Calculated properties

At the r²SCAN on r²SCAN+rVV10 geometries level, the reaction P-O + HBr → P-Br + H-O of one molecule with one P-O bond in glassy phosphosilicate network of composition Si32P4O74 with 0.125 P atoms per Si (attack on P in one PO4 unit, breaking a representative 1.56 Å bond to the O that bridges 1 P and 1 Si at 127°) (remark: not checked against measurements; the glass is a bond-switching model) shows an encounter complex energy relative to the infinitely separated molecule and glass of 0.10 eV. At the r²SCAN+rVV10 level, the reaction S-S + H2O → S-OH + H-S of one molecule with one S-S bond in GeS2 in non-crystalline form (d(S–S) = 2.06 Å for a single typical bond, attacked S: 1 S, 1 Ge, leaving S: 1 S, 1 Ge, 102° to the bond) (remark: not checked against measurements; a learned potential made the glass) shows an encounter complex energy relative to the infinitely separated molecule and glass of -0.35 eV. According to r²SCAN on r²SCAN+rVV10 geometries, the reaction Zn-O + H2 → Zn-H + H-O of one molecule with one Zn-O bond in InGaZnO4 in non-crystalline form (one representative bond, r = 1.99 Å, attacked atom Zn (neighbors O ×4), leaving atom O (neighbors Zn ×3, In ×1, angles to the bond 107°/108°/126°)) (remark: not checked against measurements; a learned potential made the glass; the search is unsure in glasses with a metal) has an encounter complex energy relative to the infinitely separated molecule and glass of 0.88 eV. At the r²SCAN on r²SCAN+rVV10 geometries level, the reaction Sn-O + H2 → Sn-H + H-O of one molecule with one Sn-O bond in ZnSnO3 in non-crystalline form (single site chosen for a low-energy product: bond length 1.96 Å, Sn under attack bound to 5 O, departing O bound to 1 Sn and 2 Zn with angles of 110° and 112° to that bond) (remark: not checked against measurements; a learned potential made the glass; the search is unsure in glasses with a metal) shows an encounter complex energy relative to the infinitely separated molecule and glass of 0.74 eV. According to r²SCAN+rVV10, the reaction Si-C + HBr → Si-Br + H-C of one molecule with one Si-C bond in a-SiC:H with 42 at.% H (modeled as Si40C44H60) (at one 1.88 Å bond picked as typical, with the attacked Si bonded to 3 C and 1 Si, and the leaving C to 2 H and 2 Si at angles of 101°, 113° and 116° to the bond) (remark: not checked against measurements; the glass is a bond-switching model) has an encounter complex energy relative to the infinitely separated molecule and glass of 1.65 eV.